Simulation summary

Task: estimate the DFT-r2SCAN result for the N_{O}–W_{In} complex in IGZO (space group P2/m) (cation-ordered structure, lowest-energy configuration for each charge state) (remark: not checked against measurements).
Answer: lowest principal value of the force dipole tensor at defect charge q = +2, Fermi level at the top of the valence band (positive when it dilates the crystal) -5.0 eV, elastic dipole P_mid (intermediate eigenvalue, positive for outward expansion of the crystal), charge +2, E_F = VBM -0.5 eV and largest principal value of the elastic dipole tensor in charge state +2 with the Fermi level at the VBM (positive for lattice expansion) 13.4 eV